First-principles data

Q: What does r2SCAN give for Pt2AuZn6 in C2/m?
A: The shear modulus is 43.7 GPa, the Young's modulus is 119 GPa, the lateral contraction ratio ν is 0.36, the D_calc is 12.5 g/cm^3, the bulk modulus of elasticity is 144 GPa and the universal anisotropy index (5G_V/GR + KV/KR − 6) is 1.1.

Task: estimate the r2SCAN result for ZrAuB in No. 63.
Answer: Fermi-level density of states 0.25 per eV per atom